Computed values

Formula & Space group & Method & Result \\
\hline
TlOBr & C2/m, No. 12 & r2SCAN+rVV10 & m*_DOS,e 0.184 m_0; lightest principal electron mass 0.169 m_0; maximum directional electron effective mass 0.227 m_0; CB to CB+1 separation ΔE at the CBM k-point 1.82 eV; DOS effective mass md* for holes 12.545 m_0; hole effective mass in the lightest direction 2.01 m_0 \\
Li3FeN2 & Ibam, No. 72 & r2SCAN meta-GGA & m*_DOS,e 7.42 m_0; lightest principal electron mass 2.56 m_0; maximum directional electron effective mass 17.06 m_0; CB to CB+1 separation ΔE at the CBM k-point 0.19 eV; DOS effective mass md* for holes 8.75 m_0; hole effective mass in the lightest direction 3.08 m_0 \\
BaAgP & P63/mmc & r2SCAN+rVV10 & m*_DOS,e 1.112 m_0; lightest principal electron mass 0.43 m_0; maximum directional electron effective mass 0.921 m_0; CB to CB+1 separation ΔE at the CBM k-point 0.13 eV; DOS effective mass md* for holes 0.428 m_0; hole effective mass in the lightest direction 0.157 m_0 \\
spinel CdAl2O4 & - & r2SCAN meta-GGA & m*_DOS,e 0.34 m_0; lightest principal electron mass 0.34 m_0; maximum directional electron effective mass 0.34 m_0; CB to CB+1 separation ΔE at the CBM k-point 4.26 eV; DOS effective mass md* for holes 7.80 m_0; hole effective mass in the lightest direction 1.54 m_0 \\
Ag2BeGeTe4 & I-4 & r2SCAN+rVV10 & m*_DOS,e 0.46 m_0; lightest principal electron mass 0.27 m_0; maximum directional electron effective mass 0.28 m_0; CB to CB+1 separation ΔE at the CBM k-point 2.02 eV; DOS effective mass md* for holes 0.47 m_0; hole effective mass in the lightest direction 0.30 m_0 \\
In3Se3Br & P3m1, No. 156 & r2SCAN+rVV10 & m*_DOS,e 0.16 m_0; lightest principal electron mass 0.16 m_0; maximum directional electron effective mass 0.18 m_0; CB to CB+1 separation ΔE at the CBM k-point 1.11 eV; DOS effective mass md* for holes 2.78 m_0; hole effective mass in the lightest direction 0.39 m_0 \\
Tl2MnVI6 & R-3, No. 148 & r2SCAN+U & m*_DOS,e 1.23 m_0; smallest vertical gap to the next band up among states near the conduction band edge 0.80 eV; lightest principal electron mass 0.93 m_0; maximum directional electron effective mass 0.97 m_0; CB to CB+1 separation ΔE at the CBM k-point 1.07 eV; DOS effective mass md* for holes 6.87 m_0 \\
CdSiN2 & I-42d & r2SCAN meta-GGA & m*_DOS,e 0.32 m_0; lightest principal electron mass 0.33 m_0; maximum directional electron effective mass 0.34 m_0; CB to CB+1 separation ΔE at the CBM k-point 1.47 eV; DOS effective mass md* for holes 2.83 m_0; hole effective mass in the lightest direction 1.06 m_0 \\
TlInS2 & R-3m, No. 166 & r2SCAN meta-GGA & m*_DOS,e 0.60 m_0; lightest principal electron mass 0.20 m_0; maximum directional electron effective mass 0.33 m_0; CB to CB+1 separation ΔE at the CBM k-point 1.53 eV; DOS effective mass md* for holes 0.95 m_0; hole effective mass in the lightest direction 0.15 m_0 \\
CsTe2O6 & R-3m, No. 166 & r2SCAN meta-GGA & m*_DOS,e 0.38 m_0; lightest principal electron mass 0.13 m_0; maximum directional electron effective mass 0.71 m_0; CB to CB+1 separation ΔE at the CBM k-point 2.08 eV; DOS effective mass md* for holes 4.60 m_0; hole effective mass in the lightest direction 0.28 m_0 \\
RbMgI3 & P63/mmc, No. 194 & r2SCAN+rVV10 & m*_DOS,e 0.80 m_0; lightest principal electron mass 0.51 m_0; maximum directional electron effective mass 0.52 m_0; CB to CB+1 separation ΔE at the CBM k-point 0.88 eV; DOS effective mass md* for holes 0.97 m_0; hole effective mass in the lightest direction 0.86 m_0 \\
K3TlF4 & Pm-3m & a calculation of effective masses (r2SCAN on HSE06's structure, without spin-orbit coupling) & m*_DOS,e 2.04 m_0; CB to CB+1 separation ΔE at the CBM k-point 1.57 eV; splitting between the top two valence bands at the VBM 2.71 eV; smallest vertical gap to the next band up among states near the conduction band edge 1.09 eV; smallest separation ΔE_min to the next band for near-edge hole states 2.61 eV \\
PbAlI5 & P4/n & r2SCAN+rVV10 & m*_DOS,e 2.41 m_0; lightest principal electron mass 0.09 m_0; maximum directional electron effective mass 6.18 m_0; CB to CB+1 separation ΔE at the CBM k-point 0.06 eV; DOS effective mass md* for holes 2.17 m_0; hole effective mass in the lightest direction 0.16 m_0 \\
NbSe2I2 & C2/m, No. 12 & r2SCAN meta-GGA & m*_DOS,e 3.71 m_0; lightest principal electron mass 0.61 m_0; maximum directional electron effective mass 3.89 m_0; CB to CB+1 separation ΔE at the CBM k-point 0.75 eV; DOS effective mass md* for holes 3.43 m_0; hole effective mass in the lightest direction 1.35 m_0 \\
Zn2P2Se6 & P-1 & r2SCAN meta-GGA & m*_DOS,e 0.67 m_0; lightest principal electron mass 0.25 m_0; maximum directional electron effective mass 0.97 m_0; CB to CB+1 separation ΔE at the CBM k-point 0.47 eV; DOS effective mass md* for holes 1.14 m_0; hole effective mass in the lightest direction 0.76 m_0 \\
MgCd2As2 & P-3m1, No. 164 & r2SCAN+rVV10 & m*_DOS,e 0.68 m_0; lightest principal electron mass 0.17 m_0; maximum directional electron effective mass 0.19 m_0; CB to CB+1 separation ΔE at the CBM k-point 1.72 eV; DOS effective mass md* for holes 1.52 m_0; hole effective mass in the lightest direction 0.37 m_0 \\
K2Sn2O3 & Pmmn, No. 59 & r2SCAN meta-GGA & m*_DOS,e 0.70 m_0; lightest principal electron mass 0.28 m_0; maximum directional electron effective mass 1.03 m_0; CB to CB+1 separation ΔE at the CBM k-point 0.05 eV; DOS effective mass md* for holes 0.27 m_0; hole effective mass in the lightest direction 0.21 m_0 \\
BeCN2 & Cc & r2SCAN+rVV10 & m*_DOS,e 2.62 m_0; lightest principal electron mass 0.32 m_0; maximum directional electron effective mass 24.6 m_0; CB to CB+1 separation ΔE at the CBM k-point 4.50 eV; DOS effective mass md* for holes 2.94 m_0; hole effective mass in the lightest direction 1.10 m_0 \\
Sr2CaPbO4 & Fmm2, No. 42 & r2SCAN meta-GGA & m*_DOS,e 2.343 m_0; lightest principal electron mass 0.835 m_0; maximum directional electron effective mass 1.804 m_0; CB to CB+1 separation ΔE at the CBM k-point 0.10 eV; DOS effective mass md* for holes 1.084 m_0; hole effective mass in the lightest direction 0.294 m_0 \\
Cs2TlSbI6 & C2/m & r2SCAN+rVV10 & m*_DOS,e 0.35 m_0; lightest principal electron mass 0.17 m_0; maximum directional electron effective mass 1.16 m_0; CB to CB+1 separation ΔE at the CBM k-point 0.12 eV; DOS effective mass md* for holes 0.16 m_0; hole effective mass in the lightest direction 0.14 m_0 \\
Tl2CdSnTe4 & I-42m & r2SCAN+rVV10 & m*_DOS,e 0.51 m_0; lightest principal electron mass 0.18 m_0; maximum directional electron effective mass 0.24 m_0; CB to CB+1 separation ΔE at the CBM k-point 1.81 eV; DOS effective mass md* for holes 0.49 m_0; hole effective mass in the lightest direction 0.31 m_0 \\
Li4LaAsI4 & I4/mmm, No. 139 & r2SCAN+rVV10 & m*_DOS,e 0.54 m_0; lightest principal electron mass 0.16 m_0; CB to CB+1 separation ΔE at the CBM k-point 0.29 eV; DOS effective mass md* for holes 0.98 m_0; hole effective mass in the lightest direction 0.19 m_0; splitting between the top two valence bands at the VBM 0.00 eV \\
InAlO3 & P63/mmc, No. 194 & r2SCAN meta-GGA & m*_DOS,e 0.30 m_0; lightest principal electron mass 0.30 m_0; maximum directional electron effective mass 0.31 m_0; CB to CB+1 separation ΔE at the CBM k-point 1.76 eV; DOS effective mass md* for holes 6.23 m_0; hole effective mass in the lightest direction 1.20 m_0 \\
Sr2GaN2I & R-3m, No. 166 & r2SCAN+rVV10 & m*_DOS,e 0.42 m_0; lightest principal electron mass 0.36 m_0; maximum directional electron effective mass 0.49 m_0; CB to CB+1 separation ΔE at the CBM k-point 2.60 eV; DOS effective mass md* for holes 10.30 m_0; hole effective mass in the lightest direction 3.73 m_0 \\